Simulation summary

Formula; System; Theory; Result
second intermediate of Sc–O bond scission in Sc(OH)2(H2O)–OSc(OH)2(H2O) (Sc2O3 cluster model) by aqueous H2O2 with an unbroken O–O bond; "3 further explicit waters, etchant at 1 mol/L, a path on which the metal first binds the new group; at this point: with the bond whole and a new group other than water on the metal"; B3LYP-D4/C-PCM; scandium–oxygen separation along the bond to the leaving group 2.100 Å
product complex of the gas-phase protolysis Sc(acac)3 + HI → Sc(acac)2I + Hacac; "singlet; Hacac: acetylacetone (enol), acac: acetylacetonate"; ωB97X-D3(BJ); "length of the Sc–O bond that is cleaved in the reaction 2.18 Å; Mayer bond order of the reaction's scissile Sc–O bond 0.31; length of the H–I bond that is cleaved in the reaction 3.79 Å; Mayer bond order of the reaction's scissile H–I bond 0.00; Sc-I internuclear distance for the bond formed in going from reactants to products 2.79 Å; Sc-I Mayer bond order (bond formed by the reaction) 0.84"